Simulation summary

Task: estimate the r2SCAN+rVV10 result for the reaction MoCl5 → MoCl5* (in which the surface's Si-Si bond parts) on H-terminated Si(100)-(2×1), one H per surface dimer atom (1.18 nm² periodic slab model) (remark: other bonds change too).
Answer: length of the new Cl-Si bond in the product 2.13 Å

Q: What does r2SCAN+rVV10 give for the ligand transfer F* + HCl → Cl* + HF, which hands Cl to a top Si atom (originally bonded to 3 O and 1 F) on α-cristobalite SiO2(101), θ(F) = 4.9 nm⁻² (in-plane supercell area: 1.63 nm2)?
A: The length of the newly formed Cl-Si bond in the product is 2.01 Å.

Q: What does r2SCAN+rVV10 give for the reaction SiH2Cl* → SiH2* + Cl* (decomposition of an adsorbed fragment; the group's Cl moves to a surface Si atom that is three or more bonds from its site, and its Si atom bonds to a surface Si atom that is two bonds from its site) at the two atoms of one dimer (Ge-SiH2Cl and Ge-Cl) on Si(001)-(2×1) with no spectator adsorbates around the reaction site (2.36 nm² simulation cell) (remark: a state with two lone dangling bonds may have a lower, spin-polarized form)?
A: The Cl-Si bond length of the newly formed bond in the product is 2.08 Å and the d(Si-Si) of the new bond, product is 2.40 Å.